First-principles data

Compound, Space group, System, Functional, Remark, Result
Zr2CS MAX phase, -, "(11-20) slab, thickness t = 5.1 Å", DFT-r2SCAN, -, mean nearest-neighbour (NN) spacing 2.330 angstrom; film thickness (nucleus to nucleus) 3.915 angstrom; minimum atomic pair distance r_min 2.193 angstrom
Nb3Se2, No. 139, "freestanding sheet, 3L", r2SCAN+D3(BJ), -, mean nearest-neighbour (NN) spacing 2.704 angstrom; geometric thickness (center to center of the outermost atoms) 22.41 angstrom; mean spacing of neighbouring layers 8.424 angstrom
Cd4HgSeTe4, Cm, "(010) surface, 6.8 Å film", DFT-HSE06, -, mean nearest-neighbour (NN) spacing 2.723 angstrom; film thickness (nucleus to nucleus) 5.076 angstrom; minimum atomic pair distance r_min 2.594 angstrom
Sc2In2GaN5, C2/m, "(110) surface, 12.1 Å film", DFT-r2SCAN, -, mean nearest-neighbour (NN) spacing 2.103 angstrom; film thickness (nucleus to nucleus) 11.38 angstrom; minimum atomic pair distance r_min 1.942 angstrom
Co7Cu, No. 44, "(100) slab, thickness t = 3.7 Å", DFT-r2SCAN, -, mean nearest-neighbour (NN) spacing 2.342 angstrom; film thickness (nucleus to nucleus) 2.498 angstrom; minimum atomic pair distance r_min 2.253 angstrom
Ni3Cu7, No. 12, "(110) slab, thickness t = 10.2 Å", DFT-r2SCAN, -, mean nearest-neighbour (NN) spacing 2.449 angstrom; film thickness (nucleus to nucleus) 9.338 angstrom; minimum atomic pair distance r_min 2.415 angstrom
AlTiSiN, No. 186, "(10-10) slab, thickness t = 9.8 Å", DFT-r2SCAN, "doubtful: the cells may differ in a second way, such as a distortion that only some of them made, so their differences needn't come from the stated change", mean nearest-neighbour (NN) spacing 2.075 angstrom; minimum atomic pair distance r_min 1.752 angstrom
Zr4NO, No. 109, "(110) slab, thickness t = 8.0 Å", DFT-PBEsol, -, mean nearest-neighbour (NN) spacing 2.199 angstrom; film thickness (nucleus to nucleus) 6.924 angstrom; minimum atomic pair distance r_min 2.113 angstrom